Computed values

crystal	space group	system	functional	remark	H-Pt bond distance at the defect site [Å]
diamond cubic silicon	Fd-3m	H-Pt pair (H_i–Pt_Si), q = +1, point group Cs	PBEsol at r2SCAN's lattice	the structure may be metastable in r2SCAN; may depend on the cell's size and k-points	1.679